Simulation summary

Formula, Symmetry, System, Functional, Remark, Result
ordered SrRhGe0.5Si0.5, P4mm, -, MS2, -, calculated Eg 0.00 eV
POCl3, Pmn21, at 3 GPa, evGW@r2SCAN, -, photon energy at which the absorption coefficient reaches 10 μm⁻¹ 9.227 eV; reflectance R at λ = 589 nm 5.504 %; real refractive index (589 nm) 1.613; 589 nm extinction coefficient 0.000; real refractive index (193 nm) 1.730; 193 nm extinction coefficient 0.000
PdCl2 (palladous chloride), Pa-3, -, HISS, -, calculated Eg 0.00 eV
ScHf3C2O2, P3m1, -, mBEEF, -, E_form -1.90 eV atom⁻¹
Ga4Al3P2As5, Imm2, -, OFR2, -, orientationally averaged effective hole mass (harmonic average) 0.204 m0
Zr2MoSi2, P4/mbm, +1.8% shear strain between [110] and [001], PET-OMAD-S (machine-learned potential), -, energy difference ΔE with respect to the unstrained lattice 1.921 meV atom⁻¹; τ 2.071 GPa
Al4N2PAs, R3m, +3.6% biaxial strain in the (11-20) plane, PBEsol, -, electronic DOS in a window of about ±0.2 eV centered on the Fermi energy 0.158 states/eV per atom; energy difference ΔE with respect to the unstrained lattice 24.60 meV atom⁻¹; average in-plane stress (tensile positive) 6.690 GPa
KTlI2, R-3m, at 4 GPa, HSE06, -, CBM effective mass 0.36 m0
NiO2F, C2221, -, HSE06, without LO-TO splitting, highest optical phonon frequency at Γ 1180 1/cm
Ag3SO3F3, R3, -, SevenNet-0 (machine-learned potential), -, lowest Γ-point phonon frequency excluding acoustic modes (imaginary reported as negative) 15.81 1/cm
C2HgN2, I-42d, -, r2SCAN+D3(BJ), -, CBM effective mass 1.29 m0
Ni2AuAgSn4, P2/m, -, r2SCAN, -, volume per atom 19.6 Å³ per atom